With CCSD(T)//ωB97X-D3(BJ), we obtain for the gas-phase dissociative electron attachment e⁻ + SnOF2 → SnOF + F⁻ (remark: not checked against measurements) an Eth (thermochemical, 0 K) of 0.53 eV. With PBE0-D3(BJ)//ωB97X-D3(BJ), we obtain for the gas-phase dissociative ionization e⁻ + TeCl(SMe) → Te(SMe)⁺ + Cl + 2 e⁻ (remark: not checked against measurements; a ground state's spin is unsure) an Eth (thermochemical, 0 K) of 10.77 eV. With PBE0-D3(BJ)//ωB97X-D3(BJ), we obtain for the gas-phase electron-impact dissociative ionization e + MnCl(CO)3 → Mn(CO)3⁺ + Cl + 2e (remark: not checked against measurements) an Eth (thermochemical, 0 K) of 10.61 eV. With r2SCAN-D4//ωB97X-D3(BJ), we obtain for the gas-phase dissociative electron attachment e⁻ + Se(NEtMe)(OH) → Se(NEtMe)⁻ + OH (remark: not checked against measurements) an Eth (thermochemical, 0 K) of 1.09 eV. Calculations on the gas-phase dissociative electron attachment e⁻ + CoCl2(OMe2) → CoCl2⁻ + Me2O with PBE0-D3(BJ)//ωB97X-D3(BJ) (remark: not checked against measurements) yield an Eth (thermochemical, 0 K) of -1.57 eV. With PBE0-D3(BJ)//ωB97X-D3(BJ), we obtain for the gas-phase ion-pair formation e⁻ + CuBr2 → CuBr⁺ + Br⁻ + e⁻ (remark: not checked against measurements; the double hybrid and the other functionals disagree) an Eth (thermochemical, 0 K) of 8.53 eV. Calculations on the gas-phase ion-pair dissociation e⁻ + PdF4 → PdF3⁺ + F⁻ + e⁻ with PBE0-D3(BJ)//ωB97X-D3(BJ) (remark: not checked against measurements; a ground state's spin is unsure) yield an Eth (thermochemical, 0 K) of 10.93 eV. Calculations on the gas-phase ion-pair dissociation e⁻ + WO2I2 → WOI2⁺ + O⁻ + e⁻ with CCSD(T)//ωB97X-D3(BJ) (remark: not checked against measurements; some of this molecule's thresholds have a large triples correction) yield an Eth (thermochemical, 0 K) of 13.77 eV. Calculations on the gas-phase dissociative electron attachment e⁻ + tBu-amd → CH3CNC(CH3)3⁻ + NtBu (parent molecule: the neutral radical of the N,N'-di-tert-butylacetamidinato ligand) with PBE0-D3(BJ)//ωB97X-D3(BJ) (remark: not checked against measurements) yield an Eth (thermochemical, 0 K) of 2.64 eV. Calculations on the gas-phase dissociative ionization e⁻ + SnCl2(NCMe) → SnCl2⁺ + MeCN + 2 e⁻ (NCMe: acetonitrile) with CCSD(T)//ωB97X-D3(BJ) (remark: not checked against measurements) yield an Eth (thermochemical, 0 K) of 10.59 eV. With ωB97M-V//ωB97X-D3(BJ), we obtain for the gas-phase ion-pair formation e⁻ + GeFBr → GeBr⁺ + F⁻ + e⁻ (remark: not checked against measurements) an Eth (thermochemical, 0 K) of 9.29 eV. With B2GP-PLYP-D3(BJ)//ωB97X-D3(BJ), we obtain for dissociative electron attachment to gas-phase SbBr2(NH2) forming NH2⁻ and SbBr2 (remark: not checked against measurements) an Eth (thermochemical, 0 K) of 2.11 eV. With B2GP-PLYP-D3(BJ)//ωB97X-D3(BJ), we obtain for the gas-phase electron-impact dissociative ionization e + SeOCl → SeO⁺ + Cl + 2e (remark: not checked against measurements) an Eth (thermochemical, 0 K) of 12.03 eV. With ωB97M-V//ωB97X-D3(BJ), we obtain for the reaction AlCl3(NH3)(g) + e⁻ → AlCl2(NH3)⁻(g, weakly bound fragment complex) + Cl(g) (remark: not checked against measurements) an Eth (thermochemical, 0 K) of 3.90 eV. With r2SCAN-D4//ωB97X-D3(BJ), we obtain for the gas-phase dissociative electron attachment e⁻ + YCl3(OMe2) → YCl2(OMe2) + Cl⁻ (remark: not checked against measurements) an Eth (thermochemical, 0 K) of 2.02 eV. Calculations on the gas-phase dissociative ionization e⁻ + Ti(MeCp)I3 → Ti(MeCp)I2 + I⁺ + 2 e⁻ with r2SCAN-D4//ωB97X-D3(BJ) (remark: not checked against measurements; includes a large, rough spin-orbit shift) yield an Eth (thermochemical, 0 K) of 12.83 eV. With CCSD(T)//ωB97X-D3(BJ), we obtain for the gas-phase electron-impact dissociative ionization SeO2Cl + e⁻ → O⁺ + SeOCl + 2e⁻ (remark: not checked against measurements) an Eth (thermochemical, 0 K) of 15.94 eV. With B2GP-PLYP-D3(BJ)//ωB97X-D3(BJ), we obtain for the gas-phase dissociative ionization e⁻ + Mo(O2CH)2 → Mo(O2CH) + O2CH⁺ (rearranged) + 2 e⁻ (remark: not checked against measurements) an Eth (thermochemical, 0 K) of 13.02 eV. With r2SCAN-D4//ωB97X-D3(BJ), we obtain for the gas-phase ion-pair formation e⁻ + HfCl2(NMe2) → HfCl2⁺ + NMe2⁻ + e⁻ (remark: not checked against measurements) an Eth (thermochemical, 0 K) of 11.10 eV. With PBE0-D3(BJ)//ωB97X-D3(BJ), we obtain for the gas-phase dissociative electron attachment e⁻ + FeCpCl(CO)2 → FeCl(CO)2⁻ + Cp (remark: not checked against measurements; the double hybrid and the other functionals disagree) an Eth (thermochemical, 0 K) of 0.42 eV. Calculations on dissociative electron attachment to gas-phase Mo(CO)3(PH3) producing Mo(CO)3⁻ and PH3 with r2SCAN-D4//ωB97X-D3(BJ) (remark: not checked against measurements) yield an Eth (thermochemical, 0 K) of -0.07 eV. With ωB97M-V//ωB97X-D3(BJ), we obtain for the gas-phase dissociative ionization e⁻ + HNC → CN + H⁺ + 2 e⁻ (parent molecule: hydrogen isocyanide) an Eth (thermochemical, 0 K) of 18.57 eV. Calculations on the gas-phase EI fragmentation of GeH2(NH2) giving [GeH2]⁺ (a loose complex of fragments) + NH2 + 2e⁻ with PBE0-D3(BJ)//ωB97X-D3(BJ) (remark: not checked against measurements) yield an Eth (thermochemical, 0 K) of 11.40 eV. Calculations on the gas-phase electron-impact dissociative ionization CH2FCHF2 + e⁻ → H⁺ + CH2FCF2 + 2e⁻ (parent molecule: 1,1,2-trifluoroethane) with ωB97M-V//ωB97X-D3(BJ) yield an Eth (thermochemical, 0 K) of 17.74 eV.